| Crystal | Space group | Method | Remark | Result |
|---|---|---|---|---|
| Sr₂AgSb | Fm3̄m, #225 | DFT-HSE06 | - | calculated VBM–CBM gap 0.28 eV |
| Zr₂Pd₇ | C2/m, #12 | MACE-MPA-0 (machine-learned potential) | without LO-TO splitting | ω_max(Γ) 317 cm-1 |
| Nb₅Au | C2/m, #12 | DFT-HSE06 | - | D(E) averaged from about 0.2 eV below to about 0.2 eV above EF 0.726 states/eV per atom |
| Co₇Ir | I4/mmm, #139 | DFT-r2SCAN | doubtful: it includes the strain energy of another functional's geometry | formation enthalpy 0.01 eV/atom |